formula  space group  case  functional  remark  result
triclinic Be<sub>2</sub>SiGePSbAs<sub>2</sub>  #1  -  rSCAN  doubtful: it includes the strain energy of another functional's geometry  energy of formation -0.18 eV/atom
tetragonal AuKSe<sub>2</sub>  #127  neutral missing gold atom, vs. pure elements, 32 atoms/cell  DFT-LDA  doubtful: it includes the strain energy of another functional's geometry  defect formation energy 1.64 eV